At the r2SCAN level, Rb$_{2}$AlPu$_{3}$O$_{12}$ (space group R$\bar{3}$m, No. 166) shows an electron effective mass in the ab plane of 4.8 m₀ and an effective electron mass in the c direction of 11 m₀.
At the r2SCAN level, GdBi$_{2}$O$_{4}$Cl (space group P4/mmm, No. 123) shows an electron effective mass in the ab plane of 0.25 m₀ and an effective electron mass in the c direction of 0.49 m₀.
At the r2SCAN+U level, CeUCl$_{6}$ (space group P$\bar{6}$, No. 174) shows an effective electron mass in the c direction of 27 m₀.
At the r2SCAN+rVV10 level, MoOCl$_{4}$ (space group P$\bar{1}$, No. 2) shows an electron effective mass at 19° from the b axis of 3.7 m₀, an effective electron mass at 21° to the a* axis of 13 m₀ and an effective mass of electrons at an angle of 6° to the normal of the ab plane of 34 m₀.
According to r2SCAN+rVV10, C$_{12}$H$_{8}$N$_{2}$O$_{4}$Pd (space group P2$_{1}$/c, No. 14) has an effective electron mass at 2° to the a* axis of 1.4 m₀, an effective mass m$_{n}$* for electrons 2° away from the c axis of 4.7 m₀ and an electron mass parallel to the b-axis of 4.9 m₀.
According to r2SCAN, AgRuF$_{5}$ (space group C2/c, No. 15) has an effective electron mass at 8° to the a* axis of 12 m₀.
According to r2SCAN+U, PbAc2CoO6 (space group P21/c) has an electron mass parallel to the b-axis of 0.44 m₀, an effective mass of electrons at an angle of 13° to the normal of the ab plane of 0.55 m₀ and an electron effective mass m$_{e}$* at 13° from a of 0.59 m₀.
According to r2SCAN+U, Ba$_{2}$MnRuO$_{6}$ (space group C2/m, No. 12) has an electron mass parallel to the b-axis of 1.8 m₀, an effective electron mass at 9° to the a* axis of 2.8 m₀ and an effective mass m$_{n}$* for electrons 9° away from the c axis of 7.3 m₀.
At the r2SCAN+rVV10 level, C14H10N4S2 (space group P21/c) shows an electron mass parallel to the b-axis of 3.0 m₀, an effective mass m$_{n}$* for electrons 9° away from the c axis of 8.2 m₀ and an effective electron mass at 9° to the a* axis of 20 m₀.
According to r2SCAN+rVV10, C$_{8}$H$_{14}$N$_{2}$O$_{2}$ (space group P$\bar{1}$, No. 2) has an electron effective mass m$_{e}$* at 16° to [110] of 5.9 m₀, an effective mass of electrons at an angle of 19° to the normal of the ab plane of 11 m₀ and an electron effective mass m$_{e}$* at 11° to [1$\bar{1}$0] of 24 m₀.
According to r2SCAN+U, NiFe(PO4)2 (space group P21/m) has an electron mass parallel to the b-axis of 0.69 m₀ and an effective electron mass in the c direction of 6.7 m₀.
At the r2SCAN+rVV10 level, K3YPu2Te6 (space group C2/m) shows a conduction-band effective mass along a of 9.2 m₀ and an electron mass parallel to the b-axis of 18 m₀.
According to r2SCAN, ZrVO4F (space group C2/m) has a conduction-band effective mass along the [10$\bar{1}$] axis of 1.0 m₀, an electron mass parallel to the b-axis of 1.9 m₀ and an electron effective mass m$_{e}$* at 19° to [101] of 3.6 m₀.
According to r2SCAN, Ba$_{3}$In$_{2}$(PO$_{4}$)$_{4}$ (space group P2$_{1}$/c, No. 14) has an electron mass parallel to the b-axis of 0.48 m₀, an effective electron mass at 14° to the a* axis of 0.52 m₀ and an effective mass m$_{n}$* for electrons 14° away from the c axis of 0.61 m₀.
According to r2SCAN+rVV10, Cs$_{2}$LiInSb$_{2}$ (space group Ibam, No. 72) has a conduction-band effective mass along a of 0.34 m₀, an effective electron mass in the c direction of 0.48 m₀ and an electron mass parallel to the b-axis of 1.6 m₀.
At the r2SCAN+rVV10 level, La$_{2}$MgZnTe$_{5}$ (space group Cmc2$_{1}$, No. 36) shows a conduction-band effective mass along a of 0.50 m₀, an effective electron mass in the c direction of 1.9 m₀ and an electron mass parallel to the b-axis of 2.0 m₀.
According to r2SCAN+rVV10, NaCaBiBr6 (space group P-31c) has an electron effective mass in the ab plane of 1.9 m₀ and an effective electron mass in the c direction of 6.1 m₀.
According to r2SCAN+U, MnFe$_{2}$F$_{8}$ (space group I$\bar{4}$2m, No. 121) has an electron effective mass in the ab plane of 47 m₀.
According to r2SCAN+U+rVV10, Tl$_{2}$Ni(SeO$_{3}$)$_{2}$ (space group C2/m, No. 12) has an electron effective mass m$_{e}$* at 4° from a of 11 m₀ and an electron mass parallel to the b-axis of 29 m₀.
According to r2SCAN+rVV10, K3Sr2NpS6 (space group C2/m) has a conduction-band effective mass along a of 2.0 m₀.
According to r2SCAN+rVV10, C$_{2}$H$_{2}$N$_{8}$O$_{3}$Pb (space group C2/c, No. 15) has an effective mass m$_{n}$* for electrons 3° away from the c axis of 1.6 m₀, an effective electron mass at 3° to the a* axis of 3.7 m₀ and an electron mass parallel to the b-axis of 4.8 m₀.
At the r2SCAN level, AgIn(SeO4)2 (space group R-3) shows an electron effective mass in the ab plane of 0.37 m₀ and an effective electron mass in the c direction of 0.42 m₀.
At the r2SCAN+rVV10 level, C10H10F6N2PPd (space group P-1) shows an electron effective mass at 2° from the b axis of 7.0 m₀.
According to r2SCAN, Sr$_{4}$HfN$_{4}$ (space group P$\bar{1}$, No. 2) has an electron effective mass m* along a direction tilted 29° from the reciprocal axis b* of 0.32 m₀, an electron effective mass m$_{e}$* at 24° to [10$\bar{1}$] of 0.40 m₀ and an electron effective mass m$_{e}$* at 5° to [111] of 0.48 m₀.
According to r2SCAN+U+rVV10, Mn(HF2)F3 (space group C2/c) has an effective electron mass in the c direction of 0.81 m₀ and an electron mass parallel to the b-axis of 47 m₀.
At the r2SCAN+U level, NiMnIn$_{2}$O$_{6}$ (space group P2$_{1}$/c, No. 14) shows an effective mass m$_{n}$* for electrons 10° away from the c axis of 1.0 m₀, an electron mass parallel to the b-axis of 1.6 m₀ and an effective electron mass at 10° to the a* axis of 3.1 m₀.
According to r2SCAN+rVV10, C$_{5}$H$_{4}$Cl$_{2}$N$_{2}$O (space group Pna2$_{1}$, No. 33) has a conduction-band effective mass along a of 10 m₀, an effective electron mass in the c direction of 13 m₀ and an electron mass parallel to the b-axis of 20 m₀.
At the r2SCAN+U level, Sr$_{2}$CrTaO$_{6}$ (space group I4/m, No. 87) shows an electron effective mass in the ab plane of 0.46 m₀.
According to r2SCAN+rVV10, C$_{6}$H$_{12}$Cl$_{6}$N$_{8}$O$_{2}$P$_{6}$ (space group P$\bar{1}$, No. 2) has an electron effective mass m$_{e}$* at 16° to [111] of 2.5 m₀, an electron effective mass m$_{e}$* at 15° to [1$\bar{1}$1] of 5.4 m₀ and an electron effective mass m$_{e}$* at 16° to [11$\bar{1}$] of 22 m₀.
According to r2SCAN+rVV10, K$_{4}$HgSb$_{2}$ (space group R$\bar{3}$m, No. 166) has an electron effective mass in the ab plane of 0.35 m₀ and an effective electron mass in the c direction of 0.20 m₀.
At the r2SCAN+U+rVV10 level, AgCoF$_{6}$ (space group P$\bar{1}$, No. 2) shows an electron effective mass m$_{e}$* at 21° from a of 2.8 m₀ and an electron effective mass m$_{e}$* at 21° to [10$\bar{1}$] of 4.5 m₀.
According to r2SCAN, Ba$_{3}$Sr$_{2}$CaO$_{6}$ (space group C2/m, No. 12) has an electron effective mass m$_{e}$* at 3° from a of 0.52 m₀, an electron mass parallel to the b-axis of 0.53 m₀ and an effective mass of electrons at an angle of 3° to the normal of the ab plane of 0.59 m₀.